{"compound": "Eu2H3Br", "space_group": "P-3m1, No. 164", "method": "r2SCAN meta-GGA", "volume [Å³/atom]": 17}
{"compound": "HfTaCo2", "space_group": "Fm-3m, No. 225", "method": "r2SCAN meta-GGA", "formation energy [eV/atom]": -0.3}